2-atom W cluster adsorbed on Cl-passivated Si(100)-2×1, one Cl bonded to every dimer atom, energetically lowest form found, including reactive binding to the surface by r2SCAN+rVV10 (remark: it reacts with the surface, and a lower structure may well be missing) → d_min(W-W) in the cluster 2.34 Å, nearest-neighbour distance to surface Cl 2.24 Å, sum of the Bader charges of the cluster atoms 1.84 e, cluster net spin magnetic moment from Hirshfeld analysis 0.0 Bohr magnetons, E_adh (vs. isolated cluster at its as-adsorbed geometry, positive if bound) 8.40 eV
an extra K atom in amorphous TiN, relaxed from the largest voids, mean over sites by DFT (r2SCAN) (remark: a learned potential made the glass) → net Bader charge on K at the saddle point of the lowest-barrier jump 0.61 e, V_Bader(K) at the lowest-barrier saddle point 14.1 Å³, magnetic moment of K at the easiest hop's saddle 0 Bohr magnetons, d_min(K–X), X = any atom, at the lowest-energy-barrier saddle point 2.42 Å
cubic AlGa₇As₈ [F4̄3m, cubic], substitutional Cd impurity at the Ga site, ordered alloy, 24g site, 4 As neighbours at a mean 2.46 Å by r2SCAN with HSE06 band edges + a hydrogenic model with r2SCAN's band mass (remark: spin-orbit coupling matters here, and is left out; this method missed its lab check) → acceptor ionization energy (0/-) 0.04 eV, transition level ε(0/-) measured down from the CBM 1.45 eV
c-BN, N vacancy defect next to a substitutional Be impurity at the B site, charge -1, spin 1/2, about Cs symmetry, nucleus: B with 4 N at 1.54 to 1.57 Å, 2.48 Å from the atom with the most spin, mean of 2 alike by r2SCAN on HSE06 geometries → e²qQ/h for ¹¹B -0.27 MHz, net unpaired spin inside the atomic Voronoi polyhedron 0.018 electrons
theta-Al₂O₃, substitutional Mg impurity at the Al site next to a substitutional Ga impurity at the Al site, charge +1, spin 1, on the Al site with 4 O at a mean 1.77 Å and the Al site with 6 O at a mean 1.93 Å, about C1 symmetry, nucleus: Al with 4 O at 1.73 to 1.83 Å, 1.83 Å from the atom with the most spin by r2SCAN on HSE06 geometries → aluminum-27 nuclear quadrupole coupling eQV_zz/h 8.59 MHz, net unpaired spin inside the atomic Voronoi polyhedron -0.004 electrons
tetragonal ZnMgSe₂ [P4̄m2, tetragonal], Ti in an interstitial position, ordered alloy, chemical potentials referenced to the elemental phases by hybrid DFT (HSE06) (remark: a lower state may be missing; a hybrid suits this metal reservoir poorly; not checked against measurements) → defect formation energy with EF halfway between the VBM and CBM 0.54 eV, q minimizing the formation energy E_f(q) at EF = Eg/2 above the VBM 2 e, ΔEf(q = +4) with the Fermi energy at the VBM -2.72 eV, ΔEf(q = +3) with the Fermi energy at the VBM -2.69 eV, ΔEf(q = +2) with the Fermi energy at the VBM -2.40 eV, ΔEf(q = +1) with the Fermi energy at the VBM -0.51 eV
bare W(110), surface W atom (bonded to 10 W, and to Si of the adsorbate; level with the adsorbate-free surface's top heavy atom; one of 2 alike) beside the adsorbed product of the step SiH2* → SiH* + H* (earlier: SiH4 dissociates at its bond to H, then the fragment gives H to the face), coverage 0.88 per nm² by r2SCAN+rVV10 (remark: the product may have lower forms) → shortest W-W bond distance 2.68 Å, d_max(W–W) 3.32 Å, distance from surface W to the bonded Si atom of the adsorbate 2.45 Å
wurtzite AlN with 25% Y on the cation sublattice, the Y atoms filling neighboring basal planes in turn, Al₃₆Y₁₂N₄₈ cell at zero stress, uniform ferroelectric switching through the h-BN-like structure by HSE06 on r2SCAN+rVV10 geometries (remark: not checked against measurements) → activation barrier for ferroelectric switching 293.9 meV per formula unit